Computed values

compound	symmetry	system	method	remark	energy of substitution [eV]
ScGa2AlN4	P-42m	Si substituting for Ga, 1-in-8 replacement	GGA-PBE	doubtful: it includes the strain energy of another functional's geometry	-0.13